First-principles data

[LDA] SnPd2Ca (#59): density of states within about 0.2 eV of the Fermi level = 0.438 states/eV per atom
[HSE06] Ti2HfSiO8 (#35), V_O (q = 0) (next to 1 Hf and 2 Ti), 48-atom supercell, referenced to the pure elements: formation energy = 5.27 eV
[r2SCAN] (010) Cd2BaK2Te4 surface (#12), 4.6 Å thick: electron affinity = 2.43 eV
[HSEsol] In3P2As (#5): theoretical band gap = 0.91 eV
[r²SCAN+rVV10] V2Hf3Se10 (#2): density of states within about 0.4 eV of the Fermi level = 0.400 states/eV per atom, spin polarisation near the Fermi level = 64.22 %, largest spin moment on one atom = 1.535 μB
[HSE06] CrLiRbO4 (#159), F_O (5-fold site), x_F = 4.17% (remark: doubtful): theoretical widest gap near the Fermi level = 2.566 eV
[MACE-MPA-0 (machine-learned potential)] Ca3YHf2As6 (C2/m): bulk modulus = 67 GPa
[PET-OMat-S (machine-learned potential)] NiCuAl2 (Fm-3m): bulk modulus = 140 GPa
[r2SCAN] (100) InNi2La2 surface (#127), 3.8 Å thick: surface energy = 1.01 J/m2
[SevenNet-l3i5+D3(BJ) (machine-learned potential)] Li2Cr9Si16 (#5), middle dopant pair: interaction energy of the pair (negative for attraction) = 0.250 eV
[HSE06] SrPbSe2 (P4/mmm), (110) surface, 18.4 Å film: theoretical smallest direct gap = 1.667 eV
[PBEsol] IrRb2O2F4 (#12), Se_O, sublattice concentration 1/8: substitution energy = 2.36 eV
[r²SCAN+SOC] BiZr2As (#194), Pb_Bi, sublattice concentration 1/8: substitution energy = 0.54 eV
[MACE-MPA-0+D3(BJ) (machine-learned potential)] (001) Mg2GeO4 surface (#70), 13.5 Å thick: surface energy = 1.35 J/m2
[HSE06] ZnCuTi4 (#123): density of states within about 0.2 eV of the Fermi level = 0.477 states/eV per atom
[PBEsol] (100) Sr3GeO surface (#62), 3.5 Å thick (remark: doubtful: the gap is so narrow that the bands may be crossed or inverted): theoretical band gap = 0.03 eV
[HSE12] CoFeTe4 (#10): largest spin moment on one atom = 3.002 μB
[PBEsol] TaVRuAl (F-43m), (110) surface, 8.7 Å film: net magnetic moment = 0.49 μB/atom
[LDA] Y2Se3 (#70): theoretical smallest direct gap = 1.226 eV
[HSE06] alpha-PbO2-type SnO2 (#60), Cd_Sn, sublattice concentration 1/8: substitution energy = 6.57 eV
[HSE06] Pt4Zr2HfSb4 (#121), Hf_i (q = 0), 33-atom supercell, referenced to the pure elements (remark: doubtful: it includes the strain energy of another functional's geometry): formation energy = 1.05 eV
[PBEsol] (100) Ir3MoTi4 surface (#139), 8.8 Å thick: work function = 4.63 eV
[HSE06] CuH3NCl (#199), S_Cl, sublattice concentration 1/8: theoretical widest gap near the Fermi level = 2.891 eV, theoretical gap between filled and empty levels = 0.000 eV, net spin moment of the cell = 1 μB, largest spin moment on one atom = 0.199 μB
[DD-PBE0] ordered In0.5Al0.5As0.5Sb0.5 (#115): theoretical widest gap near the Fermi level = 0.615 eV, theoretical gap between filled and empty levels = 0.615 eV